Calculated properties

- cubic PtGaGe [#216], (110) surface, thickness t = 10.5 Å: HSE12s+SOC (remark: doubtful: it includes the strain energy of another functional's geometry) surface energy 1.1 J/m²
- tetragonal W<sub>2</sub>Pt<sub>6</sub>Cu<sub>3</sub>Ag [#107]: EAM (force field) shear modulus (Hill average) 50.86 GPa, Young's modulus (Hill average) 140.2 GPa, highest zone-centre vibration of the computed cell 212.4 cm⁻¹, energy of mixing from WPt3Cu2 and WPt3Ag2 in the P4/mmm structure 12.00 meV/atom, Poisson's ratio (Hill average) 0.379, longitudinal speed of sound in a polycrystal 3.858 km/s
- tetragonal Y<sub>5</sub>SnS<sub>4</sub> [#87], (001) surface, thickness t = 11.2 Å: r2SCAN+D3(BJ)-ATM density of states within about 0.2 eV of the Fermi level 0.305 states/eV per atom
- CrB-type niobium monoboride [#63], Mg<sub>Nb</sub> center, 1/14 substitution: PBEsol substitution energy 2.6 eV
- monoclinic Hf<sub>2</sub>ZrS<sub>4</sub>Se<sub>2</sub> [#8], two-dimensional crystal, 2 ML: r2SCAN+D3(BJ) (remark: doubtful) mean electron effective mass 0.45 electron masses
- cubic manganese aluminum [#221], Nb<sub>Al</sub> center, 1/16 substitution: PBEsol (remark: doubtful) net spin moment of the cell 27.66 μB
- K2NaCrH6 [Fm-3m], (110) surface, 11.4 Å film: r²SCAN electron affinity 2.2 eV
- cubic MgRuNiAl [#216], (110) surface, thickness t = 4.2 Å: MVS calculated band gap 0.0 eV
- monoclinic aluminum niobate [#15]: SevenNet-0 (machine-learned potential) volume 10 Å³ per atom
- tetragonal Ag<sub>3</sub>Cu<sub>2</sub> [#139], (110) surface, thickness t = 7.9 Å: PBEsol work function 4.5 eV
- alpha-ruthenium tetraphosphide [#14], (010) surface, thickness t = 9.3 Å: r²SCAN surface energy 1.9 J/m²
- cubic Pt<sub>3</sub>Al [#221], Na<sub>Al</sub> center, 1/8 substitution: PBEsol density of states within about 0.4 eV of the Fermi level 0.631 states/eV per atom
- monoclinic InAlBSb<sub>3</sub> [#8]: BEEF-vdW density of states within about 0.4 eV of the Fermi level 0.070 states/eV per atom
- hexagonal CaAgBi [#186], (10-10) surface, thickness t = 4.2 Å: HSEsol calculated band gap 0.9 eV
- tetragonal NiCu<sub>8</sub> [#139]: r2SCAN+rVV10 density of states within about 0.2 eV of the Fermi level 0.304 states/eV per atom
- hexagonal La<sub>6</sub>GaSn<sub>2</sub> [#189], (10-10) surface, thickness t = 21.2 Å: PBEsol surface energy 1.0 J/m²